{"compound": "tungsten disulphide (WS2)", "system": "2D sheet, ε_biax = +1% in plane", "method": "revPBE", "energy relative to the unstrained cell [meV/atom]": 2.731, "mean in-plane stress, positive in tension [N/m]": 1.661}
{"compound": "rhombohedral N6Nb5Zr", "space_group": "R32", "system": "+4.5% (10-10) biaxial strain", "method": "r2SCAN", "energy relative to the unstrained cell [meV/atom]": 81.61, "mean in-plane stress, positive in tension [GPa]": 25.21}
{"compound": "monoclinic AlGa3N4", "space_group": "Pm", "system": "(001)-plane biaxial strain: -3%, cell clamped out of plane", "method": "GFN1-xTB (tight binding)", "energy relative to the unstrained cell [meV/atom]": 18.31, "mean in-plane stress, positive in tension [GPa]": -8.169}
{"compound": "rhombohedral MgO2Zn", "space_group": "R-3m", "system": "strained +2.4% in shear between [11-20] and [1-100]", "method": "rigid-ion Morse (force field)", "energy relative to the unstrained cell [meV/atom]": 1.798, "shear stress [GPa]": 2.585}
{"compound": "monoclinic B7N8Sc", "space_group": "Cm", "system": "uniaxial strain ε = +3% along [010]", "method": "SevenNet-0+D3(BJ) (machine-learned potential)", "energy relative to the unstrained cell [meV/atom]": 14.09, "uniaxial stress, positive in tension [GPa]": 16.03}
{"compound": "tetragonal Al2InN4Sc", "space_group": "I-4", "system": "-1% (001) biaxial strain", "method": "MACE-MPA-0 (machine-learned potential)", "energy relative to the unstrained cell [meV/atom]": 1.333, "mean in-plane stress, positive in tension [GPa]": -1.740}
{"compound": "PdNiGeSi", "space_group": "Pm", "system": "+1.8% shear strain between [100] and [010]", "method": "SevenNet-l3i5 (machine-learned potential)", "energy relative to the unstrained cell [meV/atom]": 0.660, "shear stress [GPa]": 0.816}
{"compound": "cubic C4SiSn3", "space_group": "P-43m", "system": "-0.75% (001) biaxial strain", "method": "PET-OMAD-S (machine-learned potential)", "energy relative to the unstrained cell [meV/atom]": 1.156, "mean in-plane stress, positive in tension [GPa]": -1.778}
{"compound": "SnSi5", "space_group": "P3m1", "system": "-2.4% biaxial strain in the (0001) plane", "method": "PBEsol", "energy relative to the unstrained cell [meV/atom]": 13.57, "mean in-plane stress, positive in tension [GPa]": -3.962}
{"compound": "orthorhombic FeW", "space_group": "Cmmm", "system": "(001)-plane biaxial strain: -3.6%, cell clamped out of plane", "method": "EAM (force field)", "energy relative to the unstrained cell [meV/atom]": 75.93, "mean in-plane stress, positive in tension [GPa]": -25.76}
{"compound": "monoclinic AsGa3InP3", "space_group": "Cm", "system": "-3% (001) biaxial strain", "method": "GFN1-xTB (tight binding)", "energy relative to the unstrained cell [meV/atom]": 15.77, "mean in-plane stress, positive in tension [GPa]": -3.697}
{"compound": "rhombohedral Ge5SiSn2", "space_group": "R3m", "system": "-3% (0001) biaxial strain", "method": "MACE-MPA-0 (machine-learned potential)", "energy relative to the unstrained cell [meV/atom]": 15.27, "mean in-plane stress, positive in tension [GPa]": -3.244}
{"compound": "diopside (CaMgSi2O6)", "space_group": "C2/c", "system": "+2% biaxial strain in the (001) plane, other dimensions held", "method": "rigid-ion Morse (force field)", "energy relative to the unstrained cell [meV/atom]": 6.302, "mean in-plane stress, positive in tension [GPa]": 4.202}
{"compound": "cubic Cr4MgNiO8", "space_group": "F-43m", "system": "+2.4% (111) biaxial strain", "method": "rigid-ion Morse (force field)", "energy relative to the unstrained cell [meV/atom]": 12.19, "mean in-plane stress, positive in tension [GPa]": 7.506}
{"compound": "rhombohedral Al6GaN7", "space_group": "R3m", "system": "+1% (0001) biaxial strain", "method": "SevenNet-l3i5+D3(BJ) (machine-learned potential)", "energy relative to the unstrained cell [meV/atom]": 3.144, "mean in-plane stress, positive in tension [GPa]": 4.676}
{"compound": "double perovskite AgAsCl6Cs2", "system": "+2.4% strain along [001], no Poisson relaxation", "method": "PBE", "energy relative to the unstrained cell [meV/atom]": 1.316, "uniaxial stress, positive in tension [GPa]": 0.680}